According to r²SCAN with HSE06 band edges, interstitial Li in SnSr₂ (Pnma) (in the growth that favours it most) has a formation energy with Fermi level in mid gap of 0.50 eV.

At the r²SCAN with HSE06 band edges level, interstitial H in HgCdO2 (R-3m) (in equilibrium with the phases into which the crystal would decompose) shows a formation energy with Fermi level in mid gap of 0.43 eV.